Compound	Symmetry	System	Method	Remark	Result
InAs:Tl (F-43m, [Tl] = 1.1×10²¹ cm⁻³, 6.25% of the In sublattice)	-	ordered neutral dopants, r2SCAN+rVV10 lattice parameters of the pristine host, spin-orbit coupling neglected	r2SCAN	the same calculation in HSE06 missed its lab check	calculated change in the band gap on doping (between the host-like band edges) -0.100 eV
low quartz (silica)	-	pair made of boron at the silicon position and an oxygen vacancy defect (BSi–VO), charge 0, C1 symmetry, local vibrational mode: the highest of 4, mainly a stretch of O-B	HSE06 at r²SCAN's lattice	its lab check passed, but had no case like this	harmonic wavenumber 1387 cm-1
amorphous InGaZnO4	-	O atom (bonded to 1 In, 1 Ga and 1 Zn; to 1 In, 1 Ga and 2 Zn without the defect; 3.66 Å from the defect) at an O vacancy (charge +2; the missing O was bonded to 1 Ga and 2 Zn; nearest metals Zn at 1.9 Å, Ga at 2.1 Å, Zn at 2.6 Å, Zn at 2.8 Å and Zn at 3.3 Å)	r2SCAN	such values missed their lab check; a learned potential made the glass	quadrupole coupling C_Q of ¹⁷O 3.51 MHz; field-gradient asymmetry η 0.54
isolated neutral Mn–Rh atom pair	-	head-on approach along the lowest potential curve found, at the stated c.m. energy	scalar-relativistic Hartree-Fock	not checked against measurements	distance of closest approach (at 3 eV) 1.945 Å; distance of closest approach (at 10 eV) 1.607 Å; distance of closest approach (at 30 eV) 1.309 Å; distance of closest approach (at 100 eV) 1.027 Å; distance of closest approach (at 300 eV) 0.806 Å; distance of closest approach (at 1000 eV) 0.601 Å
MoOF3(a) → MoOF2(a) + F(a) on the Mo(110) surface with a preadsorbed oxygen density of 10.7 atoms/nm²	-	A = 1.12 nm²	optB88-vdW//rev-vdW-DF2	this method puts whole depositions too far uphill; the layer rearranges into a higher form than its reference, and a lower one may exist; an adsorbed state may be short-lived; the layer has a lower arrangement that the search missed	reaction energy (each species adsorbed separately) -0.16 eV
aqueous cleavage of the Si-O bond of Si(OH)2-O in the ring Si(OH)2O(SiH2O) (a cluster model of strained SiO2) by water (helped by H3PO4)	-	microsolvated by 3 extra waters, 1 mol/L etchant, associative route	ωB97M-V/C-PCM//B3LYP-D4	this method missed its lab check; the change with temperature is unreliable	log10 of the Eyring rate per bond in s⁻¹ (80 °C, 1 mol/L of etchant) 6.8; log10 of the Eyring rate per bond in s⁻¹ (160 °C, 1 mol/L of etchant) 6.0
polar Pca2₁ phase of Hf0.5Zr0.5O2 with 3.12 cat.% Mg and compensating vacancies on 1.56% of O sites	-	(111) film, -1% biaxial strain, Zr16Hf15MgO63 SQS cell, homogeneous polarization switching via the tetragonal phase	PBEsol	the same calculation in r2SCAN+rVV10 missed its lab check; real films switch at far lower fields	intrinsic coercive field from the path's steepest slope (forward) 11.3 MV/cm; intrinsic coercive field from the path's steepest slope (backward) 10.1 MV/cm
β-ZrF4(100) with one added ZrF4 unit	-	reaction Zr(CH3)3* + F* + Al(CH3)3(g) → Zr(CH3)4* + AlF(CH3)2(g) at the added Zr atom (originally bonded to 6 F), 1.54 nm² cell	rev-vdW-DF2//r²SCAN+rVV10	not checked against measurements	reaction energy of the ligand's uptake 0.67 eV
SiMe3(NMe2) adsorbed on bare α-MoO3(010)	-	coverage 0.77 per nm², reacted: split into SiC4H12N (on O) and CH3O (with O from the surface, unbound), 1 Si-C bond opened	r²SCAN+rVV10	not checked against measurements; other products may be lower	reactive adsorption energy from the gas (negative if exothermic) -1.07 eV
amorphous indium gallium zinc oxide with an atomic ratio of In:Ga:Zn = 1:1:2	-	O atom (neighbours Ga at 1.85 Å (which has 4 O), Zn at 1.96 Å (4 O), Zn at 2.06 Å (4 O), In at 2.27 Å (6 O); 2.86 Å from the defect) at an O vacancy (charge +2; the missing O was bonded to 1 In, 1 Ga and 2 Zn; nearest metals Zn at 2.4 Å, In at 2.4 Å, Zn at 2.6 Å, Ga at 2.8 Å and Ga at 3.6 Å)	LAK ΔSCF on r²SCAN geometries	not checked against measurements; a learned potential made the glass; includes a lasting rearrangement of the glass; without the cell's charged background, about 0.2 eV higher per unit of positive charge	core-level O 1s binding-energy shift (relative to its element's mean in the defect-free film) 0.57 eV
TiSi	Pnma	Al on Si's site	r²SCAN + defect scattering theory	not checked against measurements; only the initial slope, as a whole at.% may add far less	residual resistivity in the dilute limit (averaged over directions) 5.38 μΩ cm per at.%; residual resistivity in the dilute limit (along a) 5.69 μΩ cm per at.%; residual resistivity in the dilute limit (along b) 5.41 μΩ cm per at.%; residual resistivity in the dilute limit (along c) 5.05 μΩ cm per at.%
ordered Ga0.125Al0.875N	Cm, No. 8	iron in an interstitial position (Fe_{i}), ordered phase of the alloy	HSE06	a lower state may be missing; this method missed its lab check on levels	zero phonon line (hole capture at charge 0) 3.99 eV; relaxation energy (hole capture at charge 0) 1.15 eV; emission peak if radiative (hole capture at charge 0) 2.84 eV; emission width at 300 K (hole capture at charge 0) 0.67 eV